GeSb2Se4(11-20) surface (space group R-3m), film thickness 5.7 Å; DFT (r2SCAN) (remark: doubtful: the cell's symmetry or starting geometry may have kept it from a lower structure); average DOS within approximately ±0.2 eV of the Fermi level: 0.447 states/eV per atom
ZrHf3O8 (space group P2/m), Cl substituting for O (site 3 of 4), 1 in 16; r2SCAN+rVV10 (remark: doubtful); M_tot per cell: 0.500 Bohr magnetons; largest single-site spin moment (m_max): 0.088 Bohr magnetons
PdAuSn8(010) surface (space group C222), film thickness 11.8 Å; DFT (PBE); E_surf: 0.33 J/m²
Pb3SnO4 (space group Pm), atomically thin sheet, 1-layer; vdW-DF-C09 (remark: doubtful: it includes the strain energy of another functional's geometry); heat of formation: -1.17 eV/atom
Nb2AsP(010) surface (space group Pc), film thickness 9.6 Å; DFT (PBE); average distance from each atom to its closest neighbor: 2.519 Å; film thickness (nucleus to nucleus): 8.819 Å; min. internuclear distance: 2.400 Å
AlGa2BP4 (space group P-42m); DFT (PBEsol); heat of formation: -0.31 eV/atom
Mo2S3Te (space group Cm), atomically thin sheet, 1-layer; HSE06@PBE; calculated Eg^dir: 2.042 eV
Fe2Ni (space group I4/mmm), neutral N interstitial, 27-atom host supercell; DFT (PBE); average DOS within approximately ±0.4 eV of the Fermi level: 0.849 states/eV per atom; spin polarization near the Fermi level: -23.14 %; M_tot per cell: 48.24 Bohr magnetons